Crystal & Space group & Functional & Mean distance d_avg of the 7 nearest atoms from the Fe site [Å] \\
\hline
Nb2CoFeS2 & Pm & GGA-PBE & 2.563 \\